Calculations on a Ga atom (with a share of the trapped electrons; neighbours O at 1.88, 1.91 and 1.93 Å; nearest metal Ga at 2.70 Å; 3.1 Å from the defect) at interstitial H (charge -1; as a hydroxyl; nearest metals Zn at 2.6 Å, Zn at 2.7 Å, In at 2.7 Å, Ga at 3.1 Å and Ga at 3.3 Å) in amorphous InGaZnO4 with HSE06 ΔSCF on r²SCAN geometries (remark: not checked against measurements; a learned potential made the glass; metals trap two of the electrons, and in HSE06 such forms are almost never as stable as charge +1; includes a lasting rearrangement of the glass; without the cell's charged background, about 0.2 eV higher per unit of positive charge) yield a gallium 2p core-level binding energy minus its mean value in the film without defects of -0.80 eV.